Simulation summary

optB88-vdW//rev-vdW-DF2 predicts that the Mo(NH)Br₂ adsorbate on the mixed molybdenum/nitrogen termination of beta-Mo₂N(001) (remark: the same calculation in rev-vdW-DF2 missed its lab check; some starts fell apart, so it may be short-lived) has a formation energy (against Mo(s), HBr(g), NH3(g) and H2(g)) of -3.72 eV. r²SCAN+rVV10//rev-vdW-DF2 gives SiH₃SiH₂ adsorbed on the Ru (101̄5) facet (remark: the same calculation in rev-vdW-DF2 missed its lab check; an adsorbate has partly split; some starts fell apart, so it may be short-lived) a formation energy (against SiH4(g) and H2(g)) of -4.65 eV. HISS gives C on Si's site near the interface of nitrided SiO2 on 4H-SiC(11-20) (3.7 Å into the 4H-SiC from interface 2, at a site bonded to 4 C, Fermi level at the VBM of 4H-SiC, against graphite and Si) (remark: one site in one model; not checked against measurements) a formation energy (charge +1) of 4.20 eV, a formation energy (charge 0) of 4.43 eV, a formation energy (charge -1) of 8.08 eV and a formation energy (charge -2) of 11.96 eV. rev-vdW-DF2 gives CH₂CH₂I(ads) on CH₂CHCH₂-precovered Mo(110) with a CH₂CHCH₂ areal density of 2.7 × 10^14 cm⁻² (1.12 nm² cell) (remark: this method missed its lab check on clean surfaces) a formation energy (against CH4(g), HI(g) and H2(g)) of 0.90 eV. HISS gives H interstitial near the Ge(001) interface with GeO₂ (6.3 Å into the Ge from interface 1, bonded to 2 Ge at charge +1, bonded to 1 Ge at charge -1, Fermi level at the VBM of Ge, against H2 molecules) (remark: one site in one model; its depth differs with its charge; not checked against measurements) a formation energy (charge -1) of 2.27 eV. RPBE//rev-vdW-DF2 predicts that the NH₂NH adsorbate on Ir(111) with an existing adlayer of 1.9 C5H4Me per nm² (1.61 nm² cell) (remark: the same calculation in rev-vdW-DF2 missed its lab check on clean surfaces) has a formation energy (against NH3(g) and H2(g)) of 2.07 eV. HSE06 gives the Cl-for-O substitution in amorphous Ga-Zn oxide with 2 Ga to every 1 Zn (at an O site originally bonded to Ga at 1.82 Å, Ga at 1.84 Å, Zn at 1.95 Å, Fermi level at the conduction band minimum, against ½Cl2 and ½O2) (remark: a learned potential made the glass; not checked against measurements; one site in one model; includes a lasting rearrangement of the glass) a formation energy (charge +1) of 2.99 eV and a formation energy (charge -1) of 3.73 eV. r2SCAN predicts that interstitial F in amorphous InGaZnO4 (cooled at 270 K/ps) (at a site where it rests at charge -1 as a fluoride ion, with F bonded to Ga at 1.97 Å, Ga at 2.03 Å, Fermi level at the conduction band minimum, against ½F2) (remark: a learned potential made the glass; not checked against measurements; one site in one model) has a formation energy (charge -1) of -3.53 eV. HSE06 gives interstitial H near the interface of SiO2 on Si(001) under 1.5% biaxial tension (0.4 Å into the amorphous SiO2 from interface 1, bonded to 1 Si at charge +1, bonded to 1 H at charge -1, Fermi level at the VBM of Si, against H2 molecules) (remark: one site in one model; the defect moves or rebonds away from this site; not converged with the cell's size; its depth differs with its charge; not checked against measurements) a formation energy (charge -1) of 1.92 eV. r²SCAN+rVV10//rev-vdW-DF2 predicts that cyclo[CH(SiCl)CHCHCHCH](ads) on TiSi(210) (Si-terminated, axis convention b < c < a) (remark: the same calculation in rev-vdW-DF2 missed its lab check) has a formation energy (against HCl(g), SiH4(g), CH4(g) and H2(g)) of 4.43 eV. r2SCAN gives F on O's site in amorphous Ga-Zn oxide (Ga:Zn = 1:5) (at an O site originally bonded to Zn at 1.88 Å, Zn at 1.90 Å, Ga at 1.98 Å, Fermi level at the conduction band minimum, against ½F2 and ½O2) (remark: a learned potential made the glass; not checked against measurements; one site in one model; in a larger cell the conduction band may take its electrons) a formation energy (charge -1) of 0.59 eV. optB88-vdW//rev-vdW-DF2 predicts that SiCl2I adsorbed on Mo/Si-terminated tetragonal MoSi2(110) (remark: the same calculation in rev-vdW-DF2 missed its lab check) has a formation energy (against HCl(g), SiH4(g), HI(g) and H2(g)) of -4.49 eV. HSE06 gives F on O's site in amorphous In-Ga oxide (In:Ga = 1:5) (at an O site originally bonded to Ga at 1.85 Å, Ga at 1.90 Å, Ga at 1.91 Å, Fermi level at the conduction band minimum, against ½F2 and ½O2) (remark: a learned potential made the glass; not checked against measurements; one site in one model) a formation energy (charge +1) of 0.72 eV and a formation energy (charge -1) of 0.75 eV. HSE06 gives F on O's site in amorphous In-Ga-Zn oxide (In:Ga:Zn = 1:3:2) (at an O site originally bonded to Ga at 1.82 Å, Ga at 1.83 Å, Zn at 1.99 Å, Fermi level at the conduction band minimum, against ½F2 and ½O2) (remark: a learned potential made the glass; not checked against measurements; one site in one model; the ion has left its site, so it's more like an interstitial near a neutral vacancy) a formation energy (charge -1) of 0.54 eV. rev-vdW-DF2 gives CCC adsorbed on the Al-terminated Al₃Ta(110) surface (remark: this method missed its lab check) a formation energy (against CH4(g) and H2(g)) of 4.41 eV. optB88-vdW//rev-vdW-DF2 gives CHCCHC adsorbed on Al-terminated θ-CuAl2(001) (remark: the same calculation in rev-vdW-DF2 missed its lab check; the surface itself rearranges) a formation energy (against CH4(g) and H2(g)) of 5.62 eV.